First-principles data

At the PBEsol level, Cd2HgZnS4 (Pm) shows a formation energy of -0.54 eV per atom.

According to PBEsol, ZrCo5 (F-43m) has a lowest optical phonon at the zone centre (negative if imaginary) of 119.1 cm⁻¹.

According to LDA, Cr₂N (No. 141) has a density of states within about 0.2 eV of the Fermi level of 0.985 states/eV per atom.

According to PBEsol, YAgGa (No. 12) has a bulk modulus of 87 GPa.